DFT results

When Dy1 Ga1 Ni1 (Pnma) is calculated with PBE, the shear modulus is 25.7 GPa and the Young's modulus is 71 GPa.

When NiBe (Pm-3m) (no spin) is calculated with r2SCAN, the shear modulus is 71 GPa and the Young's modulus is 190 GPa. Experimentally, NiBe (B2, Pm-3m) has a Young's modulus of 186 GPa.